First-principles data

Task: estimate the r²SCAN result for tetragonal ditantalum silicide (I4/mcm).
Answer: energy of formation -0.61 eV/atom
In experiments on it, the formation enthalpy is -30.7 kcal/mol (298 K).

Q: What does r2SCAN+rVV10 give for NaSnBr3 (Cm)?
A: The energy of formation is -1.18 eV/atom.

Task: estimate the r²SCAN result for A15 Mo$_{3}$Re.
Answer: energy of formation 0.00 eV/atom

Q: What does PBEsol give for tetragonal NbMo$_{2}$ (I4/mmm)?
A: The energy of formation is -0.10 eV/atom.

Task: estimate the r²SCAN result for orthorhombic LaV$_{2}$B$_{6}$ (Immm).
Answer: energy of formation -0.70 eV/atom

Q: What does r2SCAN+rVV10 give for BaTiSe3 (Cmc21)?
A: The energy of formation is -1.78 eV/atom.

Q: What does r²SCAN give for half-Heusler ZrRuSb?
A: The energy of formation is -0.66 eV/atom.

Q: What does r2SCAN+rVV10 give for tetragonal CdZnTe$_{2}$ (P-4m2)?
A: The energy of formation is -0.51 eV/atom.

Task: estimate the r²SCAN result for monoclinic diniobium pentoxide (C2).
Answer: energy of formation -2.88 eV/atom
As measured, Nb2O5 (phase not stated) has a formation enthalpy of -1905 kJ/mol (298 K).

Task: estimate the r²SCAN result for rhombohedral Bi$_{6}$WO$_{12}$ (R-3).
Answer: energy of formation -1.54 eV/atom

Q: What does r2SCAN+rVV10 give for K2CaH4 (I4/mmm)?
A: The energy of formation is -0.44 eV/atom.

Task: estimate the r²SCAN result for Li2ZnGeO4 (Pc).
Answer: energy of formation -2.04 eV/atom